Calculations on oxygen vacancy (V_O) close to the interface between amorphous Al₂O₃ and amorphous InGa₃Zn₂O₈ (3.0 Å into the amorphous Al2O3 from interface 1, at a site bonded to 3 Al) with r²SCAN (remark: one site in one model; one charge is only metastable; a nearby site is lower; a lower state of another sort isn't counted; a lower structure may be missing; the same calculation in HSE06 missed its lab check) yield a +2/+1 CTL referenced to the VBM of amorphous InGa₃Zn₂O₈ of 2.15 eV and a +2/0 CTL referenced to the VBM of amorphous InGa₃Zn₂O₈ of 2.02 eV. With TASK, we obtain for near-interfacial H_i defect in an a-HfO₂/a-InGa₃Zn₂O₈ stack (0.6 Å into the amorphous InGa3Zn2O8 from interface 2, bonded to 1 O at charge +1, bonded to 1 Ga + 1 Hf at charge -1) (remark: one site in one model; one charge is only metastable; the same calculation in HSE06 missed its lab check) a +1/0 CTL referenced to the VBM of amorphous InGa₃Zn₂O₈ of 4.74 eV.